1. monoclinic Na$_{4}$H$_{2}$O$_{2}$BrCl [Pm, monoclinic]: DFT (PBEsol) transverse speed of sound in a polycrystal 2.032 km/s, elastic Debye temperature 270.3 K
2. orthorhombic CuLa$_{2}$PS$_{5}$ [Ima2, orthorhombic]: DFT (PBEsol) transverse speed of sound in a polycrystal 2.556 km/s, elastic Debye temperature 314.2 K
3. monoclinic In$_{4}$NiCuAg$_{6}$ [Cm, monoclinic]: SevenNet-0 (machine-learned potential) transverse speed of sound in a polycrystal 1.270 km/s, elastic Debye temperature 162.7 K
4. tetragonal ZnMgNi$_{3}$W [I4/mmm, tetragonal]: MACE-MPA-0 (machine-learned potential) transverse speed of sound in a polycrystal 2.553 km/s, elastic Debye temperature 360.0 K
5. orthorhombic AlIn$_{2}$As$_{2}$N [Imm2, orthorhombic]: DFT (PBEsol) transverse speed of sound in a polycrystal 2.328 km/s, elastic Debye temperature 281.7 K
6. LaYGaSi [Amm2]: hybrid DFT (HSE06) transverse speed of sound in a polycrystal 3.002 km/s, elastic Debye temperature 338.4 K
7. orthorhombic Zn$_{3}$MgNa$_{2}$Rb$_{2}$P$_{4}$ [Fmm2, orthorhombic]: DFT (PBEsol) transverse speed of sound in a polycrystal 2.244 km/s, elastic Debye temperature 261.7 K
8. monoclinic Cu$_{6}$Rh$_{3}$Ag [Pm, monoclinic]: PET-OMat-S (machine-learned potential) transverse speed of sound in a polycrystal 2.501 km/s, elastic Debye temperature 352.4 K